Calculated properties

formula & space group & theory & heat of formation [eV/atom] \\
\hline
Ga$_2$In$_2$As$_3$Sb & Fmm2 & DFT (LDA) & -0.20 \\